Si (elemental silicon), substitutional gold atom complexed with a substitutional antimony atom, charge -1, spin 1/2, about Cs symmetry, nucleus: Si with 4 Si at 2.36 to 2.37 Å, 3.8 Å from the atom with the most spin, mean of 2 alike / PBEsol on HSE06 geometries / local spin population from Voronoi analysis 0.038 electrons
V_O in a-In-Ge-O (In:Ge = 5:1), mean value over the sites / HSE06 (relaxed in HSE06) (remark: a learned potential made the glass; not checked against measurements) / smallest single-jump barrier for the vacancy to move, charge +2 0.63 eV
ordered Ga0.875Al0.125As [F-43m, no. 216], cadmium-for-gallium substitution, ordered alloy, site 24g, 4 × As at ⟨d⟩ = 2.46 Å, μ_i = μ_i(elemental) for every species / r2SCAN with HSE06 band edges (remark: not checked against measurements) / formation energy with the Fermi level at midgap 0.87 eV / most stable charge state with the Fermi level at midgap -1 e
H3O⁺-driven hydrolytic Si–C bond breaking in aqueous solution for Si(OH)3–C2H5, a cluster model of an unexposed or plasma-treated low-k film, 3 extra explicit H2O, [etchant] = 1 M, dissociative mechanism / ωB97M-V/C-PCM//B3LYP-D4 (remark: this method missed its lab check; no saddle was found, so a constrained structure stands in for it; probably too high, as the hydronium must stay beside the bond) / Gibbs free energy of TS2 (Si–O bond formation) relative to the separated reactants at 25 °C 136.6 kJ/mol
Al(CH3)2F adsorbed on Pt(111) / optB88-vdW//rev-vdW-DF2 (remark: the same calculation in rev-vdW-DF2 missed its lab check on binding energies; a bond is so stretched that an adsorbate may be little more than its pieces) / harmonic Gibbs free energy of adsorption at 10 Pa and 200 °C -0.86 eV / harmonic Gibbs free energy of adsorption at 10 Pa and 300 °C -0.57 eV / harmonic Gibbs free energy of adsorption at 10 Pa and 400 °C -0.29 eV
a single Ti adatom at a B step (with a triangular microfacet) of Cu(111) / DFT (PBEsol) / adatom energy at the step bottom relative to the terrace -0.955 eV
interstitial H at the coincidence interface of IrAl(110) with O-terminated α-quartz SiO2(0001), one solute atom per 1.27 nm², matched at 10:6 surface cells, rotated by 0°, SiO2 strained by 1.4% and -0.6% / r2SCAN meta-GGA (remark: this method missed its lab check; an idealized interface, with no sites tried inside the SiO2; the partner has distorted; the host has moments that may be an artifact; the fracture surfaces are metastable; the conductor would break within itself first; the bare oxygen-rich face may have a lower form) / solute-induced change in the work of separation per solute atom in the Rice-Wang model, solute on the IrAl side after fracture (negative = embrittling) 0.16 eV / ΔW_sep/A, solute on the IrAl fracture surface 0.02 J/m^2
GaN (gallium(III) nitride), calcium-for-gallium substitution, charge +1, spin 1, about Cs symmetry, nucleus: Ga with 4 N at 1.93 to 1.95 Å, 4.68 Å from the atom with the most spin, mean of 2 alike / DD-PBE0 on HSE06 geometries (remark: the isotropic part lacks core polarization) / isotropic hyperfine parameter a(⁶⁹Ga) -5.94 MHz / dipolar hyperfine coupling T(⁶⁹Ga) (A∥ = A_iso + 2T) 1.62 MHz
bare α-Al2O3 (0001) substrate, C atom (bonded to 3 H and N; one of 4 alike) of intact adsorbed SiMe2(NMe2)2, surface concentration Γ = 0.73 nm⁻² / r2SCAN ΔSCF on r2SCAN+rVV10 geometries (remark: not checked against measurements; at best metastable, as a reacted form is lower) / ΔE_b(C 1s) vs. C bound to 3 H and one N in gaseous (CH3)2Si[N(CH3)2]2 0.36 eV
Zr-substituted NiAl(110) (one Al replaced in the terminating Al/Ni plane) / rev-vdW-DF2 / signed vertical distance of Zr above the clean slab's top atoms 0.25 Å / off-centre displacement of the zirconium atom 0.25 Å / shortest d(Zr–Ni) 2.60 Å / shortest d(Zr–Al) 2.95 Å / AIM atomic charge q_Zr 1.31 e / largest atomic displacement in the host lattice 0.11 Å
reaction of gaseous Pt(CH3)2(cod) with SiCl4 to give Pt(CH3)(cod)Cl and SiCl3CH3, cod: 1,5-cyclooctadiene / transition-state theory with Eckart tunneling on PW6B95-D3(BJ)//ωB97X-D3(BJ) (remark: not checked against measurements; part of the path wasn't followed, so the barrier may be higher) / log10 rate constant (cm3 molecule-1 s-1, 100 °C, high-P limit) -32.1 / log10 rate constant (cm3 molecule-1 s-1, 200 °C, high-P limit) -28.6 / log10 rate constant (cm3 molecule-1 s-1, 300 °C, high-P limit) -26.4 / log10 rate constant (cm3 molecule-1 s-1, 400 °C, high-P limit) -24.8
6-coordinate surface site on α-AlF3(01-12), ligand transfer F* + TiCl4 → Cl* + TiFCl3, which hands Cl to a top Al atom (originally bonded to 6 F; already with 2 Cl in place of as many F), 1.92 nm² surface cell / r2SCAN+rVV10 (remark: the ligand ends on another atom) / Cl–Al interatomic distance in the final state for the intended bonding pair 4.79 Å